{"compound": "Ti5Fe4Pt intermetallic", "space_group": "P4/mmm, no. 123", "method": "r2SCAN", "density of states at the Fermi level [per eV per atom]": 0.62}
{"compound": "Cu4Au4Zn intermetallic", "space_group": "I4/mmm, no. 139", "method": "r2SCAN", "density of states at the Fermi level [per eV per atom]": 0.28}
{"compound": "sodium thallium cadmium fluoride Na2TlCdF8", "space_group": "Pmmm, no. 47", "method": "r2SCAN", "density of states at the Fermi level [per eV per atom]": 0.55}
{"compound": "MgCu4Zn8 intermetallic", "space_group": "I4/m, no. 87", "method": "r2SCAN", "density of states at the Fermi level [per eV per atom]": 0.23}